[r2SCAN] FeNi6Zn (P4/mmm, tetragonal): shear modulus = 94.0 GPa, E = 244 GPa, Poisson ratio = 0.30, theoretical density = 9.00 g/cc, B = 201 GPa, universal anisotropic index = 1.2
[r2SCAN] YCoIn2 (Cmcm, orthorhombic): shear modulus = 36.0 GPa, E = 93.3 GPa, Poisson ratio = 0.30, theoretical density = 7.41 g/cc, B = 75.3 GPa, universal anisotropic index = 3.1
[r2SCAN+U] Cs4Ni3F10 (Cmce, orthorhombic): shear modulus = 17.6 GPa, E = 46.1 GPa, Poisson ratio = 0.31, theoretical density = 4.89 g/cc, B = 39.6 GPa, universal anisotropic index = 0.14
[r2SCAN+rVV10] Sr4RhCuZn2 (P-6m2, hexagonal): shear modulus = 9.7 GPa, E = 26.0 GPa, Poisson ratio = 0.34, theoretical density = 4.19 g/cc, B = 24.6 GPa, universal anisotropic index = 1.6
[r2SCAN+rVV10] C14H18F2N6O6 (P-1, triclinic): shear modulus = 7.9 GPa, E = 20.8 GPa, Poisson ratio = 0.31, theoretical density = 1.67 g/cc, B = 14.5 GPa, universal anisotropic index = 11
[r2SCAN+rVV10] C8H4Br6 (C2/c, monoclinic): shear modulus = 5.0 GPa, E = 13.1 GPa, Poisson ratio = 0.32, theoretical density = 3.14 g/cc, B = 11.8 GPa, universal anisotropic index = 2.8
[r2SCAN] Mg3RhAg2In3 (P-62m): shear modulus = 31.5 GPa, E = 82.9 GPa, Poisson ratio = 0.32, theoretical density = 7.00 g/cc, B = 73.4 GPa, universal anisotropic index = 0.18
[r2SCAN] Ca2Rh2In (P4/mbm): shear modulus = 35.4 GPa, E = 92.3 GPa, Poisson ratio = 0.30, theoretical density = 6.19 g/cc, B = 77.0 GPa, universal anisotropic index = 0.24
[r2SCAN] CaNi2Ge2 (I4/mmm, tetragonal): shear modulus = 45.1 GPa, E = 117 GPa, Poisson ratio = 0.30, theoretical density = 6.15 g/cc, B = 97.4 GPa, universal anisotropic index = 0.37
[r2SCAN] L-LiTa3O8: shear modulus = 70.8 GPa, E = 178 GPa, Poisson ratio = 0.25, theoretical density = 8.20 g/cc, B = 120 GPa, universal anisotropic index = 0.12
[r2SCAN] B32 LiIn: shear modulus = 19.8 GPa, E = 50.9 GPa, Poisson ratio = 0.29, theoretical density = 5.08 g/cc, B = 39.5 GPa, universal anisotropic index = 4.0 [lab value: density 5.158 g/cm³ (single crystal, 293 K), bulk modulus 47 GPa]
[r2SCAN+rVV10] CuClF10 (P21/c): shear modulus = 8.9 GPa, E = 22.7 GPa, Poisson ratio = 0.27, theoretical density = 3.16 g/cc, B = 15.5 GPa, universal anisotropic index = 0.99
[r2SCAN+rVV10] Ag2AuAsTe4 (P2/m, monoclinic): shear modulus = 22.9 GPa, E = 59.8 GPa, Poisson ratio = 0.31, theoretical density = 8.22 g/cc, B = 49.7 GPa, universal anisotropic index = 1.3
[r2SCAN] TiNbCu2Ge4 (P4mm, tetragonal): shear modulus = 88.6 GPa, E = 220 GPa, Poisson ratio = 0.24, theoretical density = 7.73 g/cc, B = 140 GPa, universal anisotropic index = 0.25
[r2SCAN] Fe3Pd8 (C2/m, monoclinic): shear modulus = 60.4 GPa, E = 163 GPa, Poisson ratio = 0.35, theoretical density = 10.7 g/cc, B = 183 GPa, universal anisotropic index = 1.6
[r2SCAN] La6PdGa2 (P-62m): shear modulus = 16.2 GPa, E = 43.8 GPa, Poisson ratio = 0.35, theoretical density = 6.70 g/cc, B = 48.7 GPa, universal anisotropic index = 1.3